Simulation summary

crystal; space group; theory; result
SrHSI; #186; PET-OMat-S (machine-learned potential); "Hill-averaged shear modulus GH 6.21 GPa; E_Hill 16.78 GPa; C11 27.65 GPa; C12 19.13 GPa; C13 15.51 GPa; C33 19.90 GPa"
Cd4SSe2Te; Amm2; LDA; "Hill-averaged shear modulus GH 15.79 GPa; E_Hill 43.17 GPa; Poisson's ratio (Voigt–Reuss–Hill average) 0.367; vL (polycrystal) 3.643 km/s; transverse elastic wave velocity in the polycrystal 1.671 km/s; Debye temperature (elastic) 184.2 K"
In2Ga3AsBi4; Imm2; PET-OMat-S (machine-learned potential); "Hill-averaged shear modulus GH 17.98 GPa; E_Hill 46.10 GPa; Poisson's ratio (Voigt–Reuss–Hill average) 0.282; vL (polycrystal) 3.006 km/s; transverse elastic wave velocity in the polycrystal 1.655 km/s; Debye temperature (elastic) 169.3 K"
ZnCuSnSiAs4; #82; PET-OMAD-S (machine-learned potential); "Hill-averaged shear modulus GH 24.57 GPa; E_Hill 65.90 GPa; largest normal-mode wavenumber at the simulation cell's Brillouin-zone center 396.2 cm-1; Zn2SnSiAs4–Cu2SnSiAs4 mixing energy (I-42m endmembers as reference) 6.608 meV per atom; Poisson's ratio (Voigt–Reuss–Hill average) 0.341; vL (polycrystal) 4.376 km/s"
Ga2SbBi; #122; PBEsol; "Hill-averaged shear modulus GH 25.23 GPa; E_Hill 64.07 GPa; C11 69.80 GPa; C12 34.36 GPa; C13 34.69 GPa; C33 70.32 GPa"
SrIr3Ga2; #191; PET-OMat-S (machine-learned potential); "Hill-averaged shear modulus GH 68.12 GPa; E_Hill 177.4 GPa; C11 223.1 GPa; C12 99.61 GPa; C13 110.6 GPa; C33 263.4 GPa"
ScNbCo4; F-43m; PET-OMat-S (machine-learned potential); "Hill-averaged shear modulus GH 79.08 GPa; E_Hill 204.7 GPa; C11 252.4 GPa; C12 122.8 GPa; C44 90.35 GPa; Poisson's ratio (Voigt–Reuss–Hill average) 0.294"
Sc2AgP2O; #12; MACE-MPA-0 (machine-learned potential); "Hill-averaged shear modulus GH 38.69 GPa; E_Hill 101.0 GPa; Poisson's ratio (Voigt–Reuss–Hill average) 0.305; vL (polycrystal) 5.421 km/s; transverse elastic wave velocity in the polycrystal 2.874 km/s; Debye temperature (elastic) 377.2 K"